Computed values

1. MgInZrN3 (Pm): r2SCAN net magnetic moment μ 0.00 μB/atom